First-principles data

β-FeB (Pnma, No. 62) by r²SCAN => density 6.81 g/cm³, energy above competing phases 20 meV/atom, states at Fermi level 0.42 per eV per atom; vs measured: density = 6.75 g/cm³
Ni6ReMg2H9 (P-31m, No. 162) by r²SCAN => density 7.60 g/cm³, energy above competing phases 176 meV/atom, cohesive energy 3.30 eV/atom, states at Fermi level 0.37 per eV per atom
Nb2ON2F (Fmmm) by r²SCAN => density 5.06 g/cm³, energy above competing phases 59 meV/atom, cohesive energy 6.34 eV/atom, states at Fermi level 0.23 per eV per atom
VRh2KO6 (Cmc2_1, No. 36) by r2SCAN+U => density 4.42 g/cm³, energy above competing phases 99 meV/atom
ZrTe3 (Cmcm) by r2SCAN+D4 => density 6.87 g/cm³, energy above competing phases 191 meV/atom, states at Fermi level 0.32 per eV per atom; vs measured: ZrTe3 (P21/m): density = 6970 kg/m³
PdBa2F6 (Cmce, No. 64) by r2SCAN+rVV10 => density 5.09 g/cm³, energy above competing phases -2 meV/atom, cohesive energy 4.86 eV/atom
Cd2B9N9 (P2/m, No. 10) by r²SCAN => density 3.32 g/cm³, energy above competing phases 29 meV/atom, cohesive energy 6.26 eV/atom, states at Fermi level 0.04 per eV per atom
Ga4GeSb2Se (I-42m) by r2SCAN+rVV10 => density 5.39 g/cm³, energy above competing phases 27 meV/atom, cohesive energy 3.31 eV/atom
Be2SiC2 (Ibca) by r2SCAN+rVV10 => density 2.79 g/cm³, energy above competing phases 194 meV/atom, cohesive energy 5.72 eV/atom
Se6S2 (Fddd, No. 70) by r²SCAN => density 3.46 g/cm³, energy above competing phases 14 meV/atom, cohesive energy 2.62 eV/atom
Os3Sc2Si (P6_3/mmc, No. 194) by r²SCAN => density 11.89 g/cm³, energy above competing phases 106 meV/atom, cohesive energy 6.73 eV/atom, states at Fermi level 0.74 per eV per atom
SnIn (I4_1md, No. 109) by PBEsol => density 7.25 g/cm³, energy above competing phases 32 meV/atom, states at Fermi level 0.45 per eV per atom
WTe2 (Pnma) by r2SCAN+rVV10 => density 9.22 g/cm³, energy above competing phases -72 meV/atom, cohesive energy 4.58 eV/atom, states at Fermi level 0.13 per eV per atom; vs measured: WTe2 (Pmn21): density = 9.43 g/cm³
IrSr2O3 (Immm, No. 71) by r²SCAN => density 7.60 g/cm³, energy above competing phases 97 meV/atom, cohesive energy 5.39 eV/atom
PdIBr (P4_2/n, No. 86) by r²SCAN => density 4.69 g/cm³, energy above competing phases 41 meV/atom, cohesive energy 2.56 eV/atom
CoMg2H6 (Fm-3m, No. 225) by r²SCAN => density 2.96 g/cm³, energy above competing phases 39 meV/atom, cohesive energy 2.70 eV/atom, states at Fermi level 0.12 per eV per atom
Sn4Sb (P-3m1, No. 164) by r²SCAN => density 5.70 g/cm³, energy above competing phases 22 meV/atom, cohesive energy 3.10 eV/atom, states at Fermi level 0.06 per eV per atom
BiIr3TiHf2Sb2 (I-4m2, No. 119) by r²SCAN => density 12.76 g/cm³, energy above competing phases 28 meV/atom, cohesive energy 6.01 eV/atom
Tc2VTi (P4/mmm, No. 123) by r²SCAN => density 8.63 g/cm³, energy above competing phases -5 meV/atom, cohesive energy 5.98 eV/atom, states at Fermi level 0.65 per eV per atom
BiNaCl4 (P2_1/c, No. 14) by r²SCAN => density 3.61 g/cm³, energy above competing phases 22 meV/atom, cohesive energy 2.86 eV/atom
Al2GaC (R-3m, No. 166) by r²SCAN => density 3.85 g/cm³, energy above competing phases 106 meV/atom, cohesive energy 4.43 eV/atom, states at Fermi level 0.10 per eV per atom
fluorite CdF2 (Fm-3m) by r²SCAN => density 6.38 g/cm³, energy above competing phases -860 meV/atom, cohesive energy 3.44 eV/atom; vs measured: density = 6.33 g/cm³ (298 K), cohesive energy = 229.8 kcal/mol
BiTlS2 (R-3m, No. 166) by optB86b-vdW => density 7.35 g/cm³, energy above competing phases -29 meV/atom
AlPtMn (P6_3/mmc, No. 194) by r²SCAN => density 10.30 g/cm³, energy above competing phases -14 meV/atom, cohesive energy 5.00 eV/atom, states at Fermi level 0.31 per eV per atom